Calculations on an O atom (of a hydroxyl; neighbours Zn at 2.06 Å (which has 4 O), Zn at 2.07 Å (4 O), In at 2.24 Å (6 O); H at 0.969 Å; 0.97 Å from the defect) at interstitial H (charge -1; as a hydroxyl; nearest metals Zn at 2.6 Å, Zn at 2.7 Å, In at 2.7 Å, In at 2.9 Å and Zn at 3.4 Å) in a-InGaZnO<sub>4</sub> with r2SCAN ΔSCF (remark: a learned potential made the glass; it may ionize in a larger cell; metals trap two of the electrons, and in HSE06 such forms are almost never as stable as charge +1; without the cell's charged background, about 0.2 eV higher per unit of positive charge) yield an O 1s binding energy relative to the average for oxygen in the defect-free film of 1.90 eV. With r2SCAN+rVV10, we obtain for the etch step (*O)3ZrF + HF(g) + H2O(g) → (*O)2ZrF2···*OH + H2O(g) (HF adding across the Zr-O back bond, with H2O as the proton's relay; Zr in place of the reacting Si atom) on α-cristobalite SiO2(101) with 4.9 single silanols per nm² (1.63 nm² cell) a pre-reaction highest occupied energy level of the slab with respect to vacuum of -8.23 eV, a LUMO level of the slab before the etch step (E<sub>vac</sub> = 0) of -1.77 eV, a highest occupied eigenvalue of the reacted slab, referenced to the vacuum level, with no gas-phase products present of -8.34 eV and a vacuum-aligned lowest unoccupied level of the product slab, free of gaseous products of -2.40 eV.